Calculated properties

Within r²SCAN, from the optical spectrum, Sm11Rh4Hg9 intermetallic (Cmmm, orthorhombic) is found to have a plasma energy of the free electrons of 2.61 eV. Within r²SCAN+rVV10, the niobium tin telluride Nb4SnTe (P4mm, tetragonal) is found to have a net magnetic moment of 0.00 μB/atom. DyAl2C2 (P-3m1) was studied in r2SCAN, where its width of the clear window above the lowest plasmon equals 0.01 eV, its width of the hyperbolic range of photon energy equals 1.48 eV, its chroma C* equals 12, its lightness L* equals 57, its redness a* equals 10 and its yellowness b* equals 6. The (111) face of rubidium copper selenide Rb2Cu3Se3 (Cmcm, orthorhombic) was studied in r²SCAN+rVV10, where its work function equals 3.15 eV. Within r2SCAN, the neodymium yttrium oxide NdYO3 (Pnma, orthorhombic) (remark: 4f moments left out) is found to have a net magnetic moment of 0.00 μB/atom. Within r2SCAN, LaCoS (F-43m) is found to have a density of 6.71 g/cm³, an energy above competing phases of 882 meV/atom and a cohesive energy of 4.61 eV/atom. Within r2SCAN, Pt7I8Br6 (P1, triclinic) is found to have a shear modulus of 5 GPa and a Young's modulus of 12 GPa. Within r2SCAN, the barium yttrium oxide Ba3Y4O9 (R32, rhombohedral) is found to have a bulk modulus of 109 GPa. Within phonons at Γ and the response to a field (r²SCAN+rVV10), Li5SrMgBi2Sb (R3m, rhombohedral) (temperature: 600, bands: hse06, carriers: holes, doping: 19) is found to have a static permittivity, as AMSET was given it of 20.1 and a polar phonon's effective energy of 25 meV. SrCaVMoO6 (P21, monoclinic) was studied in r2SCAN, where its shear modulus equals 93 GPa and its Young's modulus equals 237 GPa. Within linear response in r²SCAN, the lanthanum nickel germanide LaNi5Ge2 (Immm, orthorhombic) is found to have an electron-phonon coupling λ of 0.30. Rb2UWSb2O12 (Pmc21) (temperature: 300) was studied in r2SCAN, where its lattice thermal conductivity along c at 300 K by the Boltzmann equation in r2SCAN equals 1.02 W/(m K). Within r2SCAN, the platinum tin oxide PtSnO4 (Pmn21, orthorhombic) (temperature: 300) is found to have a mean lattice thermal conductivity with one isotope of each element at 300 K by the Boltzmann equation in r2SCAN of 32.15 W/(m K), a share of the heat-carrying phonons' scattering that is by four-phonon collisions at 300 K by the Boltzmann equation in r2SCAN of 5.0 % and a free path beyond which half of the heat is carried at 300 K by the Boltzmann equation in r2SCAN of 84.8 nm. Within r²SCAN+D4, AgSbTe3 (R3m, rhombohedral) is found to have a formation energy of -0.03 eV/atom. Within r2SCAN, NbW3 (Immm) is found to have a shear modulus of 128 GPa and a Young's modulus of 332 GPa. Within the Boltzmann equation for a metal (on r²SCAN's electron-phonon coupling, with PBEsol's spin-orbit correction), the vanadium tungsten carbide VWC (P21212, orthorhombic) (spin-orbit: if heavy) is found to have a phonon-limited resistivity at 300 K of 37.83 μΩ cm, a phonon-limited resistivity at 300 K along the best direction in r2SCAN, with any correction for spin-orbit coupling of 24.86 μΩ cm, a ratio of the highest to the lowest resistivity by direction in r2SCAN, with any correction for spin-orbit coupling of 3.03, a mean free path of electrons at 300 K of 3.6 nm, a Drude lifetime of the electrons at 300 K in r2SCAN, with any correction for spin-orbit coupling of 9.9 fs and a resistivity at 300 K of a square wire 8 nm wide in r2SCAN, with any correction for spin-orbit coupling of 32.1 μΩ cm.